Computed values

neutral Sn atom interacting with a neutral Os atom in vacuum, lowest state found, head-on (180° c.m. scattering), c.m. energies | scalar-relativistic LDA (remark: not checked against measurements) | distance of closest approach (at 300 eV): 0.991 Å | distance of closest approach (at 1000 eV): 0.746 Å | distance of closest approach (at 3000 eV): 0.551 Å
α-cristobalite SiO2(101) with a single-silanol density of 4.9 nm⁻², band of the skeletal bend at N bonded to two C and Si (mixed with the skeletal bend at Si bonded to two C, N and O; one mode per cell) at the reacting site after the step O-H* + SiMe2(NMe2)2 → O-SiMe2(NMe2)* + HNMe2, simulation cell of 1.6 nm² | r2SCAN+rVV10 (remark: the product may have lower forms; less sure, as it couples to atoms that were held) | share of the named motion in the band: 39 %
p(2×2)-O/Ir(111) (0.25 ML, fcc hollow), C atom (in CH3; bonded to 3 H, and to O of the surface) of reacted AlMe2(OiPr) (split into C4H10AlO (on Ir and O) and CH3 (on O)), areal coverage of 0.98 per square nanometer | RPBE ΔSCF on r2SCAN+rVV10 geometries (remark: its lab check passed, but had no case like this; other products may be lower) | core-level C 1s binding energy (from the Fermi level, calibrated to one measured line): 285.58 eV
alpha-aluminium oxide, C_O center, 1×10²⁰ cm⁻³ of defects in the -2 charge state, neglecting phonon-carrier scattering | HSE06 (partly with r2SCAN force constants) + T-matrix and Boltzmann transport (remark: the same calculation in r2SCAN missed its lab check on dopants that give free carriers; the defect's scattering is probably a little low; the change in the bonds probably reaches beyond the atoms calculated) | lattice thermal conductivity at 300 K (perpendicular to c): 31.8 W/(m K) | lattice thermal conductivity at 300 K (along c): 33.2 W/(m K)
cubic hafnium(III) nitride (space group Fm-3m), migration of the Ru interstitial | HSE06 on r2SCAN geometries (remark: not checked against measurements; sensitive to the numerical settings; a hybrid on so coarse a k-mesh is unreliable in a metal) | migration barrier (in all three dimensions): 0.35 eV
orthorhombic NiSi2P3 (space group Imm2), relaxed using the r2SCAN functional, a the shortest axis and b the longest | DFT-PBEsol | ballistic conductance per area (across the (001) plane): 0.162 ×10¹⁵ S/m² | ballistic conductance per area (across the (100) plane): 0.319 ×10¹⁵ S/m² | ballistic conductance per area (across the (010) plane): 0.145 ×10¹⁵ S/m² | ballistic conductance per area (across the (110) plane): 0.312 ×10¹⁵ S/m² | ballistic conductance per area (across the (101) plane): 0.291 ×10¹⁵ S/m² | ballistic conductance per area (across the (011) plane): 0.159 ×10¹⁵ S/m²
surface reaction CH3CH(CH3)NCCHNC(CH)CH3_ads → CH3CH(CH3)NCCHNC(C)CH3_ads + H_ads on CoAl(110), Al/Co termination | rev-vdW-DF2 (remark: not checked against measurements; the program warned about an electronic state) | reaction energy (each species adsorbed separately): -0.05 eV
w-Al0.67Sc0.33N:La with La at 8.33% of cation sites, film orientation (0001), +2% biaxial strain, Al28Sc16La4N48 simulation cell, one quasi-random structure | r2SCAN+rVV10 | volume per cation site: 24.85 Å³ | c/a ratio: 1.465 | mean internal parameter u: 0.4077 | mean in-plane stress (positive if tensile): 4.6 GPa